HfTi2Ir2In3 (Amm2) | DFT-r2SCAN | principal component of the electric field gradient at the iridium site 15.2 ×10²¹ V/m² | asymmetry parameter η of the Ir EFG tensor 0.34 | Ir NQCC (absolute value) 299 MHz | highest Ir NQR frequency 152 MHz
orthorhombic ordered In0.2Al0.8Sb (No. 44) | r2SCAN+rVV10 | RMS atomic displacement (In, a axis, 298 K) 0.121 Å | In rms displacement from equilibrium along b, ⟨u_b²⟩^(1/2), at 298 K 0.114 Å | 298 K rms displacement ⟨u_c²⟩^(1/2) of indium atoms 0.118 Å | RMS atomic displacement (Al, a axis, 298 K) 0.109 Å | Al rms displacement from equilibrium along b, ⟨u_b²⟩^(1/2), at 298 K 0.106 Å | 298 K rms displacement ⟨u_c²⟩^(1/2) of aluminum atoms 0.109 Å
rhombohedral CaSb2Te4 (No. 166), n-type conduction | r2SCAN+SOC (remark: The undoped crystal's own electrons and holes change the coefficient by 10 μV/K or more up to 10¹⁸ per cm³ at 600 K and up to 10¹⁹ at 900 K, and the second set's often at heavier doping and lower temperature too. Those values hang on the gap, and on giving electrons and holes the same relaxation time. r2SCAN usually makes a gap too narrow. HSE06 gives these bands a gap of 0.53 eV) | maximum PF/τ at 300 K 3.1 ×10¹⁰ W/(m K² s) | maximum PF/τ at 600 K 10 ×10¹⁰ W/(m K² s) | maximum PF/τ at 900 K 22 ×10¹⁰ W/(m K² s)
Cu2HfTe2S (C2/m), interstitial H | DFT-HSE06 | ε(0/1+) − Ev 0.21 eV | Ec − ε(0/1+) 0.19 eV | ε(1−/0) − Ev 0.36 eV | Ec − ε(1−/0) 0.04 eV
RbAuI2Br6 (P-1), 197Au Mössbauer spectrum | r2SCAN+rVV10 | quadrupole splitting (QS) at the Au site -0.70 mm/s | principal component of the electric field gradient at the gold site -6.41 ×10²¹ V/m² | asymmetry parameter η of the Au EFG tensor 0.45
triclinic Sr2MnN3 (No. 2) | DFT-r2SCAN | antiferromagnetic-to-paramagnetic transition temperature 48 K
TbPt2Ge2 (P4/nmm) | DFT-r2SCAN | lowest plasmon energy ħω_pl 16.02 eV
monoclinic Na3Dy2BiTe6 (No. 12) | DFT-HSE06 (remark: 4f levels left out) | calculated energy gap including spin-orbit interaction 1.82 eV | calculated minimum direct band gap with spin-orbit coupling 1.83 eV